NbPd5Ag2 (Fmmm)
functional: HSE06 hybrid DFT
electronic density of states near the Fermi level (within about 0.4 eV): 0.340 states/eV per atom

Au7Al3 (P63mc, No. 186)
functional: r2SCAN meta-GGA
lattice parameter a: 8.325 Å
c-axis length: 5.889 Å